r2SCAN predicts that tetragonal YMnSi (P4/nmm) (remark: doubtful: it includes the strain energy of another functional's geometry) has an energy of formation of -0.60 eV/atom. r2SCAN predicts that a Ga_In center in fcc indium (1 out of 27) has a substitution energy of 0.28 eV. r2SCAN+rVV10 predicts that the (100) tetragonal TaWMo surface (I4mm) (film 9.5 angstroms in thickness) has a density of states within about 0.2 eV of the Fermi level of 0.868 states/eV per atom. LDA gives tetragonal MnFeTe₂ (P-4m2) a net moment of 0.99 μB/atom. PBE+D3(BJ) gives a sheet of In2SbBi (P4mm) (1 layer) (remark: doubtful) a cleavage energy of 0.98 J/m2. vdW-DF-cx predicts that the (111) cubic PdCd₃ surface (Pm-3m) (film 9.6 angstroms in thickness) (remark: doubtful) has a density of states within about 0.2 eV of the Fermi level of 0.503 states/eV per atom. HSE06 predicts that monoclinic ScInGaAlO₆ (Cm) has a calculated band gap of 4.27 eV. PET-OMat-S (machine-learned potential) predicts that Al4As3P (P-43m) has a longitudinal speed of sound in a polycrystal of 6.159 km/s, a transverse speed of sound in a polycrystal of 3.523 km/s and an elastic Debye temperature of 410.7 K. PBE+D3 gives monoclinic Mg₂ZnAl₂Si₃N₈ (Pm) (remark: doubtful: it includes the strain energy of another functional's geometry) an energy of mixing from Zn3Al2Si3N8 and Mg3Al2Si3N8 in the Pm structure of -1.566 meV/atom. PBE predicts that the (010) surface of Pb2SnS3 (P21/m) (4.2 Å film) has a mean distance to the nearest neighbour of 2.680 Å, a distance between the film's outermost nuclei of 2.085 Å and a shortest distance between two atoms of 2.623 Å. PET-OMat-S (machine-learned potential) predicts that In4GaAs2Sb3 (R3m) has a bulk modulus of 41 GPa. r2SCAN predicts that the (0001) beta-silicon nitride surface (film 7.2 angstroms in thickness) has an ionization energy of 5.93 eV. AM05 predicts that marcasite-type RuAs2 (Pnnm) has a calculated smallest direct gap of 0.762 eV. vdW-DF predicts that a neutral V_N center in hexagonal molybdenum mononitride (MoN) (P6₃/mmc) (periodic cell with 32 atoms) has a density of states within about 0.4 eV of the Fermi level of 0.430 states/eV per atom. MACE-MPA-0 (machine-learned potential) predicts that monoclinic SrHfCd₄Sb₄ (P2/m) (remark: doubtful: it relaxed to a cell whose proportions differ from the given one's by over 8%) has a bulk modulus of 42 GPa. PBEsol+U predicts that trigonal zinc silicon nitride (ZnSiN₂) (P3m1) (remark: doubtful) has a hole mass (harmonic mean over directions) of 0.672 m_e. BLYP+D3 predicts that a neutral Ga-on-Te antisite (next to 3 In) in In3GaTe2Se2 (P3m1) (32-atom cell) (remark: doubtful) has a net spin moment of the cell of 0.193 μB and a largest spin moment on one atom of 0.022 μB. PBEsol gives tetragonal lutetium nickel borocarbide (LuNi₂B₂C) (I4/mmm) a density of states within about 0.2 eV of the Fermi level of 0.486 states/eV per atom. PBEsol gives the (11-20) trigonal In₃NAsSb surface (P3m1) (film 8.3 angstroms in thickness) (remark: doubtful: it includes the strain energy of another functional's geometry) a surface energy of 0.23 J/m2. LDA predicts that monoclinic SrCaZnWO₆ (Pc) has an energy of formation of -2.85 eV/atom. PBEsol predicts that the (001) B20 nickel monosilicide surface (film 4.5 angstroms in thickness) (remark: doubtful: it includes the strain energy of another functional's geometry) has a surface energy of 1.24 J/m2. WC gives the (11-20) surface of hexagonal yttrium disilicide (YSi₂) (P6/mmm) (film 8.1 angstroms in thickness) a work function of 3.77 eV. As measured, YSi2 (phase not stated) has a work function of 3.26 eV. HSE03 gives Ba2BiSbO4Cl2 (Amm2) (remark: doubtful: it includes the strain energy of another functional's geometry) an energy of mixing from BaSbO2Cl and BaBiO2Cl in the Cmcm structure of -0.828 meV/atom. r2SCAN gives Co substituting for Cu in CuGaTe2 (R-3m) (1 in 7) a density of states within about 0.4 eV of the Fermi level of 0.464 states/eV per atom. PBEsol gives the (11-20) hexagonal PdNi surface (P-6m2) (film 6.6 angstroms in thickness) a density of states within about 0.2 eV of the Fermi level of 1.622 states/eV per atom, a spin polarisation near the Fermi level of -72.73 % and a largest spin moment on one atom of 0.848 μB. PBE gives the (010) surface of WMo (Imma) (6.7 Å film) (remark: doubtful: it includes the strain energy of another functional's geometry) a surface energy of 3.10 J/m2. PBE predicts that a Fe_Co center in tetragonal Co₂HfSi₂ (I4/mmm) (25% Fe doping) has a density of states within about 0.4 eV of the Fermi level of 0.567 states/eV per atom. PET-OMat-S (machine-learned potential) predicts that a neutral Pb vacancy in Ta6GaPb (Pm-3) (32-atom cell, from the pure elements) has a defect formation energy of 1.97 eV. LDA gives the (001) B20 cobalt monogermanide surface (film 9.3 angstroms in thickness) a work function of 4.52 eV. r2SCAN gives the (11-20) trigonal ordered Mg₀.₅Zn₀.₅O surface (P3m1) (film 9.8 angstroms in thickness) an electron affinity of 3.24 eV. HSE06@PBE gives the (0001) A-type yttrium oxide surface (film 5.9 angstroms in thickness) a calculated smallest direct gap of 5.707 eV. In the lab, bulk Y2O3 (Ia-3) shows a band gap of 5.5 eV. PBEsol gives the (100) orthorhombic ordered Ga₀.₈Al₀.₂As surface (Imm2) (film 4.0 angstroms in thickness) an electron affinity of 3.71 eV.